Simulation summary

With optB88-vdW, we obtain for Nb4TeSe (space group Imma) a density of states N(E) averaged over approximately E_F ± 0.4 eV of 0.633 states/eV per atom and an energy relative to the composition-weighted average of Nb₂Se and Nb₂Te in their P4/nmm forms of -8.387 meV atom⁻¹.